First-principles data

| formula | space group | functional | remark | result |
|---|---|---|---|---|
| tetragonal TiTa2NbC4 | P4/mmm | PBEsol+DMFT | - | maximum PM-phase persistent d-shell moment 0.051 μB; instantaneous d-shell moment (maximum over sites) 1.652 μB; quasi-particle mass in units of the bare band mass 1.039 |
| orthorhombic Mg6AlSn | Amm2 | r2SCAN meta-GGA | - | average volume per atom 22 Å3/atom |
| orthorhombic TiNb3 | Immm | DFT (PBEsol) | - | average volume per atom 17 Å3/atom |
| tetragonal Cu2AgVTe4 | P-42m | TM | doubtful: the cell and its end members may not have kept one structure | mixing energy relative to Cu3VTe4 and Ag3VTe4 in the P-43m structure -6.331 meV atom⁻¹ |